First-principles data

r2SCAN meta-GGA run on zinc-blende Ge0.5Si0.5, W_{Si} center, ordered model, q = -1, S = 1/2 (remark: the force constants are rough; sensitive to a small gap between the defect's levels) finished: stretching force constant between W and Ge (the 4 nearest Ge) = 11.0 eV/Å²